Crystal & Case & Functional & Remark & ΔI$_{IR}$ gained per cell (equal-height single line) [km/mol] \\
\hline
otherwise H-covered Si(001)-2×1 & gain peak (mostly the symmetric Sn-H stretch of SnH3 bonded to Ge) in the infrared difference spectrum (after less before, reacting groups only, field normal to the surface, 20 cm-1 line width) of the step SnH4(g) → SnH3* + H* (at the two atoms of one dimer (bare Ge and bare Ge)), 2.4 nm² cell & r2SCAN+rVV10 & not checked against measurements; this method's intensities are noisy on Si and Ge, and weak ones by twofold or more; the product may have lower forms & 56 \\
β-Si3N4(0001) with 6.0 NH2 and 6.0 NH per nm² & gain peak (mostly the antisymmetric N-H stretch of weakly hydrogen-bonded NH2 bonded to Si) in the infrared difference spectrum (after less before, reacting groups only, field normal to the surface, 20 cm-1 line width) of the step N-H* + SiMe3Cl → N-SiMe2Cl* + CH4, 1.5 nm² cell & r2SCAN+rVV10 & not checked against measurements; the product may have lower forms & 14 \\
a-SiO$_2$ with 4.1 surface OH sites per nm² & gain peak (mostly the O-H stretch of weakly hydrogen-bonded OH bonded to Si) in the infrared difference spectrum (after less before, reacting groups only, field normal to the surface, 20 cm-1 line width) of the step O-H* + O-MoCl4* → (O)2MoCl3* + HCl (earlier: MoCl5 binds at O-H and loses Cl as HCl), computational cell 1.5 nm² in area & r2SCAN+rVV10 & not checked against measurements; one small patch, and a learned potential made the glass; the product may have lower forms & 83 \\
hydroxylated monoclinic HfO2(-111), with 2.3 terminal OH and 2.3 bridging OH per nm² & gain peak (mostly the antisymmetric C-F stretch of CF bonded to C and two F; the lower in wavenumber of 2 such) in the infrared difference spectrum (after less before, reacting groups only, field normal to the surface, 20 cm-1 line width) of the step OH* + CF3COOH → O2CCF3* + H2O, 1.3 nm² cell & r2SCAN+rVV10 & not checked against measurements; the product may have lower forms & 6.3 \\
bare α-Al2O3(0001) & gain peak (mostly the antisymmetric C-H stretch of CH3 bonded to Si) in the infrared difference spectrum (after less before, reacting groups only, field normal to the surface, 20 cm-1 line width) of the step SiMe3(NMe2) → SiMe3* + NMe2*, 1.4 nm² cell & r2SCAN+rVV10 & not checked against measurements; the product may have lower forms & 7.4 \\
Ge(100)-(2×1), with one OH and one H on each dimer, and every OH on the same side of the row & gain peak (mostly the O-H stretch of OH bonded to Ge) in the infrared difference spectrum (after less before, reacting groups only, field normal to the surface, 20 cm-1 line width) of the step O-H* + SiMe3(NMe2) → O-SiMe3* + HNMe2, 1.3 nm² cell & r2SCAN+rVV10 & not checked against measurements; this method's intensities are noisy on Si and Ge, and weak ones by twofold or more; the product may have lower forms & 16 \\